monoclinic NiPt₇Al₄ in Pm, #6; r2SCAN; formation energy per atom: -0.88 eV per atom
tetragonal Hf₂PdCu in P4/mmm, #123; SCAN+rVV10 (remark: doubtful: it includes the strain energy of another functional's geometry); formation energy per atom: -0.43 eV per atom